| formula | symmetry | case | theory | remark | result |
|---|---|---|---|---|---|
| alpha-quartz SiO₂ | - | point defect Oᵢ, q = -2 | DFT-r2SCAN | such values missed their lab check | initial-state O 1s core-level binding energy shift relative to the pristine crystal for an atom 0.0 Å from the defect center -4.08 eV; initial-state O 1s core-level binding energy shift relative to the pristine crystal for an atom 2.3 Å from the defect center -3.86 eV; initial-state O 1s core-level binding energy shift relative to the pristine crystal for an atom 2.4 Å from the defect center -3.27 eV; initial-state O 1s BE shift vs. pristine bulk (one atom at 2.5 Å from the defect center, lower-valued of 2 distinct environments there) -2.65 eV; O 1s BE shift vs. defect-free bulk in the initial-state approximation (single atom 2.5 Å from the defect centre, higher-valued of 2 environments at this distance) -2.49 eV; initial-state O 1s core-level binding energy shift relative to the pristine crystal for an atom 2.8 Å from the defect center -1.77 eV |
| monoclinic ZrO₂ | #14 | point defect Zrᵢ, q = +2 | DFT-r2SCAN | such values missed their lab check | initial-state O 1s core-level shift (CLS, binding-energy scale) from the perfect lattice for one atom in the shell 2.1 Å from the defect center, ranked 3rd of the shell's 3 site classes by decreasing value 0.48 eV; initial-state ΔE_B(O 1s) w.r.t. perfect crystal (one atom at r = 2.1 Å from defect center, 2nd highest value of 3 site types at this r) 0.75 eV; oxygen 1s initial-state core-level shift (CLS) in binding energy with respect to the pristine crystal, for the one atom with the highest value among 3 inequivalent types 2.1 Å from the center of the defect 0.87 eV; initial-state O 1s BE shift vs. pristine bulk (one atom at 2.2 Å from the defect center, lower-valued of 2 distinct environments there) 0.58 eV; O 1s BE shift vs. defect-free bulk in the initial-state approximation (single atom 2.2 Å from the defect centre, higher-valued of 2 environments at this distance) 0.79 eV; initial-state O 1s BE shift vs. pristine bulk (one atom at 2.5 Å from the defect center, lower-valued of 2 distinct environments there) 0.51 eV |
| alpha-Al₂O₃ | #167 | point defect Os_Al, q = -1 | DFT-r2SCAN | such values missed their lab check | initial-state ΔE_B(O 1s) w.r.t. perfect crystal (avg. of 3 atoms at r = 2.1 Å from defect center, lower-valued of 2 site types at this r) -0.65 eV; initial-state ΔE_B(O 1s) w.r.t. perfect crystal (avg. of 3 atoms at r = 2.1 Å from defect center, higher-valued of 2 site types at this r) -0.33 eV; ΔE_B(O 1s) relative to the perfect crystal (initial state, mean of 3 atoms 3.3 Å from the defect centre) -0.37 eV |
| m-HfO₂ | - | Ti_Hf–Oᵢ complex, -2 charge state, on the oxygen site with 3 hafnium neighbors between 2.04 and 2.14 Å | DFT-r2SCAN | such values missed their lab check | ΔE_B(O 1s) relative to the perfect crystal (initial state, mean of 2 atoms 3.8 Å from the defect centre) -0.57 eV; initial-state O 1s core-level binding energy shift relative to the pristine crystal for an atom 4.0 Å from the defect center -0.64 eV; initial-state O 1s BE shift vs. pristine bulk (one atom at 4.2 Å from the defect center, lower-valued of 2 distinct environments there) -0.61 eV; O 1s BE shift vs. defect-free bulk in the initial-state approximation (single atom 4.2 Å from the defect centre, higher-valued of 2 environments at this distance) -0.10 eV; initial-state O 1s core-level binding energy shift relative to the pristine crystal for an atom 4.5 Å from the defect center 0.04 eV; initial-state O 1s core-level binding energy shift relative to the pristine crystal for an atom 5.3 Å from the defect center -0.22 eV |